[r2SCAN+U] lanthanum aluminum chromium oxide (La2AlCrO6) (space group #12): valence-band hole effective mass at an angle of 5° to the reciprocal axis a* = 2.7 m_0, hole effective mass along b = 5.3 m_0, hole effective mass at 5° from the c axis = 5.4 m_0
[r2SCAN+rVV10] Ge5F12 (space group #14): m*_h (12° off [10−1]) = 2.4 m_0, m*_h (17° off [101]) = 4.0 m_0, hole effective mass along b = 24 m_0